Computed values

a constant relaxation time in r2SCAN with spin-orbit coupling gives HgO2 (space group C2/m) a S (undoped, T = 600 K) of -14 uV/K, an n-type Seebeck coefficient S (CRTA, n = 10²⁰ cm⁻³, T = 600 K) of -177 uV/K and a thermopower at 600 K for hole doping of 10²⁰ cm⁻³ within the constant scattering time approximation of 197 uV/K.

phonons alone in r2SCAN, at 300 K gives rhombohedral Y2AsTe (space group R-3m) an electronic mean free path ℓ at room temperature calculated with r²SCAN of 8.4 nm.

PBEsol predicts that monoclinic cesium lithium chloride CsLiCl2 (space group C2/c) has an atomic volume of 29 Å^3/atom.

r²SCAN gives hexagonal lithium orthoniobate (Li3NbO4) (space group P63mc) an enthalpy of formation of -2.6 eV atom⁻¹.

HSE06 predicts that rhombohedral sodium metaborate (NaBO2) (space group R-3c) has a calculated E_gap of 6.0 eV.

isotropic Eliashberg theory in PBEsol gives hexagonal Ac-Pd-Pt-Sn compound Ac3PdPt2Sn3 (space group P-62m) a superconducting critical temperature T_c from the isotropic Eliashberg equations of 0.0 K.

When GeSb2Te4 (layered tetradymite-like, R-3m) is measured, the formation enthalpy is -79.14 kJ/mol (298 K, silver-saturated, extrapolated from 455-505 K, EMF of galvanic cells). optB86b-vdW predicts that rhombohedral GST124 (GeSb2Te4) (space group R3m) has an enthalpy of formation of -0.1 eV atom⁻¹.

G0W0@r2SCAN predicts that trigonal cesium rubidium palladium carbide CsRbPdC2 (space group P3m1) (start: r²SCAN) has a minimum direct G0W0 band gap (r2SCAN starting point) of 2.77 eV and an energy difference between the lowest direct and fundamental quasiparticle gaps (G₀W₀, r²SCAN starting point) of 0.00 eV.

G0W0@r2SCAN predicts that monoclinic sodium lithium sulfide NaLi3S2 (space group P21/m) (start: r²SCAN) has a minimum direct G0W0 band gap (r2SCAN starting point) of 5.83 eV and an energy difference between the lowest direct and fundamental quasiparticle gaps (G₀W₀, r²SCAN starting point) of 0.00 eV.

HSE06, on the structure from r2SCAN, of the electrons alone, at long wavelengths gives orthorhombic Na2BeN4 (space group Aea2) a refractive index n (HSE06) of 1.753 and a HSE06 birefringence of 0.246.

r2SCAN+U predicts that rhombohedral thallium nickel manganese oxide Tl2NiMnO6 (space group R3) (remark: the magnetic order is undecided) has a largest atomic magnetic moment of 2.69 μB, a μ_0M of 0.10 T and a FM stabilisation energy against the most favourable competing order of -6 meV per magnetic atom.

r²SCAN gives tetragonal strontium silver phosphide SrAg2P2 (space group I4/mmm) a magnetic moment per atom of 0.0 μB per atom.